DFT results

| formula | system | functional | remark | reaction energy (final less initial state) [eV] |
|---|---|---|---|---|
| three-coordinated Si defect (2 × Si, 1 × O neighbors) near the interface of Si(001) with HfSiO₄ | 0.7 Å into the Si from interface 1, the upper (001) face of Si against HfSiO4, total charge 0, reaction: among the atoms of Si• + HCl, a step that breaks O-Hf and O-H and forms Si-H and Si-Cl | r2SCAN | one path at one site in one model; the start was held apart, and is no minimum; not checked against measurements | -0.88 |
| near-interface Ga dangling bond with three N back-bonds at SiO₂ on both polar faces of GaN | 0.7 Å into the GaN from interface 1, the Ga face, (0001), of GaN against SiO2, total charge 0, reaction: Ga• + HCl → Ga-Cl + H | LC-ωPBE | one path at one site in one model; the released atom ends up bonded, not free; an end point may not be fully relaxed; the path dips below its start; not checked against measurements | 0.49 |